First-principles data

Q: What does r²SCAN give for Ca2AgCuAs2 (space group P-6m2) (on the lattice of Sr2AgCuAs2)?
A: The lowest zone-center optical phonon frequency (negative if imaginary) is 45.44 cm^-1.